First-principles data

DFT-r2SCAN run on TiMoC (R-3m) finished: resistivity times mean free path, ρλ (along c) = 21.36 10⁻¹⁶ Ω m²